## amorphous Ga-Zn-O with Ga:Zn = 1:2, Zn atom (bonded to 4 O at 1.87 to 2.09 Å) (the lower in coupling of 2 such), defect-free, quenched sample 3
HSE06 on r²SCAN geometries results
remark: such values missed their lab check; a learned potential made the glass; the sign means little, as η is near 1
⁶⁷Zn C_Q: 21.5 MHz